Au<sub>6</sub>CuSn<sub>12</sub> (R-3, No. 148), (0001) slab, 7.6 Å film by DFT (PBEsol) => E<sub>vac</sub> − E<sub>F</sub> 4.27 eV
Sc<sub>4</sub>CNO<sub>2</sub> (I4/mmm, No. 139), (100) slab, 9.0 Å film by hybrid DFT (HSE06) => E<sub>vac</sub> − E<sub>F</sub> 2.11 eV
YRh4Ga2Al (R-3m), (10-10) surface, 5.0 Å film by DFT (r2SCAN) => E<sub>vac</sub> − E<sub>F</sub> 3.92 eV
CaY<sub>2</sub>Ru (P4/mmm, No. 123), (110) slab, 4.8 Å film by rev-vdW-DF2 => E<sub>vac</sub> − E<sub>F</sub> 3.19 eV
Ta<sub>3</sub>W<sub>2</sub>Mo (P4/mmm, No. 123), (110) slab, 4.5 Å film by DFT (r2SCAN) => E<sub>vac</sub> − E<sub>F</sub> 4.68 eV
CaRhBi<sub>2</sub> (P4/nmm, No. 129), (100) slab, 9.0 Å film by r2SCAN+D3(BJ)+SOC => E<sub>vac</sub> − E<sub>F</sub> 3.71 eV
Pd6Ge2As (P-62m), (10-10) surface, 5.9 Å film by r2SCAN+rVV10 => E<sub>vac</sub> − E<sub>F</sub> 4.66 eV
Sn<sub>2</sub>Si<sub>5</sub>C (Cm, No. 8), (010) slab, 9.6 Å film by r2SCAN+SOC => E<sub>vac</sub> − E<sub>F</sub> 4.88 eV
La<sub>6</sub>RhCo<sub>2</sub> (P-31m, No. 162), (11-20) slab, 13.9 Å film by hybrid DFT (HSE06) => E<sub>vac</sub> − E<sub>F</sub> 2.62 eV
Co3Ni (R-3m), (11-20) surface, 4.9 Å film by DFT (PBEsol) => E<sub>vac</sub> − E<sub>F</sub> 4.53 eV
MoRh<sub>3</sub>Zn<sub>2</sub> (P4/mmm, No. 123), (110) slab, 8.0 Å film by r2SCAN+rVV10 => E<sub>vac</sub> − E<sub>F</sub> 4.85 eV
ScAlGe (P4/nmm, No. 129), (100) slab, 3.9 Å film by HISS => E<sub>vac</sub> − E<sub>F</sub> 4.07 eV
FeCo3Ge (Cmcm), (110) surface, 7.6 Å film by DFT (PBEsol) => E<sub>vac</sub> − E<sub>F</sub> 4.54 eV
Ti<sub>5</sub>Sb (Cmmm, No. 65), (010) slab, 13.0 Å film by DFT (LDA) => E<sub>vac</sub> − E<sub>F</sub> 3.97 eV
LaNiAu2 (Cmcm), (001) surface, 3.7 Å film by DFT (r2SCAN) (remark: doubtful) => E<sub>vac</sub> − E<sub>F</sub> 4.66 eV
Ti3AgTe6 (R-3), (11-20) surface, 9.8 Å film by DFT (r2SCAN) => E<sub>vac</sub> − E<sub>F</sub> 5.04 eV
V<sub>3</sub>Mo (Cmcm, No. 63), (110) slab, 9.8 Å film by hybrid DFT (HSE06) => E<sub>vac</sub> − E<sub>F</sub> 3.99 eV
Ir<sub>2</sub>CoPt (R3m, No. 160), (11-20) slab, 5.4 Å film by DFT (PBEsol) => E<sub>vac</sub> − E<sub>F</sub> 5.11 eV
Hf<sub>4</sub>NbS<sub>10</sub> (C2/m, No. 12), two-dimensional (2D) nanosheet, 2 layers by r2SCAN+D3(BJ) => E<sub>vac</sub> − E<sub>F</sub> 5.48 eV
UTcC<sub>2</sub> (Pnma, No. 62), (001) slab, 16.4 Å film by DFT (r2SCAN) => E<sub>vac</sub> − E<sub>F</sub> 4.70 eV
Hf5C4N (C2/m), (110) surface, 12.3 Å film by DFT (PBEsol) => E<sub>vac</sub> − E<sub>F</sub> 3.64 eV
TaMo<sub>10</sub> (C2/m, No. 12), (100) slab, 16.8 Å film by DFT (r2SCAN) (remark: doubtful: the cell may not be fully relaxed) => E<sub>vac</sub> − E<sub>F</sub> 3.68 eV
SnAs, (10-10) thin film, about 10 Å thick, with Au for the outermost As by DFT (LDA) => E<sub>vac</sub> − E<sub>F</sub> 4.58 eV
WMoCr, (100) thin film, about 9 Å thick (on the ordered crystal's own axes), with V for the outermost Cr by DFT (r2SCAN) => E<sub>vac</sub> − E<sub>F</sub> 4.04 eV